Crystal  Symmetry  Theory  Remark  Cell volume per atom [Å³ per atom]
Ni2CoInBi  P3m1  SevenNet-0 (machine-learned potential)  doubtful: it relaxed to a cell whose proportions differ from the given one's by over 8%  18.5